Calculated properties

According to r2SCAN, an interstitial H2O (molecular or as 2 OH) in a-In-Ga-Zn-O with In:Ga:Zn = 3:1:1 (charge 0, as two hydroxyls, with O bonded to Zn at 2.04 Å, Zn at 2.08 Å, Zn at 2.12 Å, and O bonded to Ga at 2.10 Å, In at 2.12 Å, Zn at 2.12 Å) (remark: a learned potential made the glass) has a highest harmonic vibrational frequency of the defect atoms (host fixed) of 3654 1/cm and a Bader charge averaged over those O atoms of -1.27 e.
According to r2SCAN, an interstitial H2O (molecular or as 2 OH) in a-In-Ga-Zn-O with In:Ga:Zn = 2:1:3 (charge 0, as two hydroxyls, with O bonded to Zn at 1.97 Å, Zn at 2.08 Å, In at 2.26 Å, and O bonded to Ga at 1.84 Å, Zn at 2.04 Å) (remark: a learned potential made the glass) has a highest harmonic vibrational frequency of the defect atoms (host fixed) of 3406 1/cm and a Bader charge averaged over those O atoms of -1.29 e.
At the r2SCAN level, amorphous indium gallium oxide (1:1 In:Ga) with one O replaced by F (charge -1, as a fluoride ion, with two electrons trapped near it, with F bonded to Ga at 1.93 Å, In at 2.21 Å) (remark: a learned potential made the glass) shows a highest harmonic vibrational frequency of the defect atoms (host fixed) of 386 1/cm and an atoms-in-molecules (AIM) charge on that fluorine atom of -0.79 e.
At the r2SCAN level, amorphous indium gallium oxide (1:5 In:Ga) with one O replaced by Cl (charge +1, as a chloride ion, with Cl bonded to Ga at 2.48 Å, In at 2.51 Å) (remark: a learned potential made the glass) shows a highest harmonic vibrational frequency of the defect atoms (host fixed) of 250 1/cm and an atoms-in-molecules (AIM) charge on that chlorine atom of -0.65 e.
According to r2SCAN, F on O's site in amorphous In-Ga-Zn oxide (In:Ga:Zn = 4:1:1) (charge +1, as a fluoride ion, with F bonded to In at 2.23 Å, In at 2.29 Å, In at 2.30 Å) (remark: a learned potential made the glass) has a highest harmonic vibrational frequency of the defect atoms (host fixed) of 317 1/cm and an atoms-in-molecules (AIM) charge on that fluorine atom of -0.79 e.
At the r2SCAN level, interstitial O in amorphous InGaZnO4 (charge -2, as an oxide ion, with O bonded to Zn at 1.93 Å, Ga at 1.95 Å, In at 2.10 Å, Zn at 2.10 Å) (remark: a learned potential made the glass) shows a highest harmonic vibrational frequency of the defect atoms (host fixed) of 576 1/cm and an atoms-in-molecules (AIM) charge on that oxygen atom of -1.30 e.
According to r2SCAN, amorphous indium zinc oxide (1:1 In:Zn) with one O replaced by Cl (charge +1, as a chloride ion, with Cl bonded to In at 2.49 Å, In at 2.54 Å, In at 2.61 Å) (remark: a learned potential made the glass) has a highest harmonic vibrational frequency of the defect atoms (host fixed) of 316 1/cm and an atoms-in-molecules (AIM) charge on that chlorine atom of -0.65 e.
According to r2SCAN, interstitial O in amorphous In2O3 (charge -2, as an oxide ion, with O bonded to In at 2.11 Å, In at 2.12 Å, In at 2.26 Å, In at 2.47 Å) (remark: a learned potential made the glass) has a highest harmonic vibrational frequency of the defect atoms (host fixed) of 589 1/cm and an atoms-in-molecules (AIM) charge on that oxygen atom of -1.29 e.
According to r2SCAN, amorphous indium zinc oxide (2:1 In:Zn) with one O replaced by Cl (charge +1, as a chloride ion, with Cl bonded to In at 2.52 Å, In at 2.60 Å, Zn at 2.61 Å, In at 2.62 Å) (remark: a learned potential made the glass) has a highest harmonic vibrational frequency of the defect atoms (host fixed) of 304 1/cm and an atoms-in-molecules (AIM) charge on that chlorine atom of -0.66 e.
At the r2SCAN level, F interstitial in an amorphous In-Ga mixed oxide (In:Ga = 2:1 by moles of metal) (fluorine incorporated as fluoride, binding gallium at 2.11 Å and two indium atoms at 2.16 and 2.22 Å, defect charge -1) (remark: a learned potential made the glass) shows a highest harmonic vibrational frequency of the defect atoms (host fixed) of 447 1/cm and an atoms-in-molecules (AIM) charge on that fluorine atom of -0.81 e.
At the r2SCAN level, Cl interstitial in an amorphous Ga-Zn mixed oxide (Ga:Zn = 1:1 by moles of metal) (charge -1, as a chloride ion, with Cl bonded to Zn at 2.19 Å, Zn at 2.84 Å) (remark: a learned potential made the glass) shows a highest harmonic vibrational frequency of the defect atoms (host fixed) of 302 1/cm and an atoms-in-molecules (AIM) charge on that chlorine atom of -0.66 e.
At the r2SCAN level, a single F-for-O substitution in an amorphous oxide with cation composition In:Ga:Zn = 10:1:1 (fluorine incorporated as fluoride, binding gallium at 1.91 Å and two indium atoms at 2.28 and 2.44 Å, defect charge +1) (remark: a learned potential made the glass) shows a highest harmonic vibrational frequency of the defect atoms (host fixed) of 434 1/cm and an atoms-in-molecules (AIM) charge on that fluorine atom of -0.81 e.